Simulation summary

According to r2SCAN meta-GGA, Hf4RhZn (P4/mmm) has an ε$_{1}$ at 633 nm of 7.5 and an imaginary dielectric function ε$_{2}$(633 nm) of 21.
At the r2SCAN+rVV10 level, Pd$_{3}$RhTe$_{8}$ (#12) shows an ε$_{1}$ at 633 nm of -14 and an imaginary dielectric function ε$_{2}$(633 nm) of 26.
According to r2SCAN meta-GGA, Ba$_{2}$AgAu$_{4}$Si$_{3}$ (#115) has an ε$_{1}$ at 633 nm of 0.14 and an imaginary dielectric function ε$_{2}$(633 nm) of 17.
At the r2SCAN meta-GGA level, TaVGe (P4/nmm) shows an ε$_{1}$ at 633 nm of 5.1 and an imaginary dielectric function ε$_{2}$(633 nm) of 26.
According to r2SCAN meta-GGA, TiIrPdGa (#119) has an ε$_{1}$ at 633 nm of 13 and an imaginary dielectric function ε$_{2}$(633 nm) of 22.
According to r2SCAN meta-GGA, Mn$_{2}$FeSi (#139) has an ε$_{1}$ at 633 nm of 7.5 and an imaginary dielectric function ε$_{2}$(633 nm) of 21.
According to r2SCAN meta-GGA, W$_{10}$GeSi$_{5}$ (#97) has an ε$_{1}$ at 633 nm of -0.25 and an imaginary dielectric function ε$_{2}$(633 nm) of 24.
According to r2SCAN meta-GGA, MgRh$_{4}$Sn$_{2}$ (#166) has an ε$_{1}$ at 633 nm of -5.1 and an imaginary dielectric function ε$_{2}$(633 nm) of 16.
According to r2SCAN meta-GGA, Y$_{2}$Ir$_{4}$Ga$_{3}$Al (#115) has an ε$_{1}$ at 633 nm of 2.1 and an imaginary dielectric function ε$_{2}$(633 nm) of 23.
At the r2SCAN+rVV10 level, SrFeC (P4/nmm) shows an ε$_{1}$ at 633 nm of -1.2 and an imaginary dielectric function ε$_{2}$(633 nm) of 15.
At the r2SCAN meta-GGA level, YGaAl$_{4}$ (#71) shows an ε$_{1}$ at 633 nm of -17 and an imaginary dielectric function ε$_{2}$(633 nm) of 34.
At the r2SCAN+U level, BaLa$_{2}$Mn$_{2}$O$_{7}$ (#139) shows an ε$_{1}$ at 633 nm of 1.2 and an imaginary dielectric function ε$_{2}$(633 nm) of 2.3.
At the r2SCAN meta-GGA level, V6Si5 (Ibam) shows an ε$_{1}$ at 633 nm of 3.1 and an imaginary dielectric function ε$_{2}$(633 nm) of 22.
According to r2SCAN meta-GGA, Mg$_{3}$IrPd$_{2}$ (#65) has an ε$_{1}$ at 633 nm of -9.2 and an imaginary dielectric function ε$_{2}$(633 nm) of 17.
At the r2SCAN meta-GGA level, LaNiSiH (#129) shows an ε$_{1}$ at 633 nm of 5.4 and an imaginary dielectric function ε$_{2}$(633 nm) of 18.
According to r2SCAN meta-GGA, SrPuGe (#129) has an ε$_{1}$ at 633 nm of 10 and an imaginary dielectric function ε$_{2}$(633 nm) of 9.4.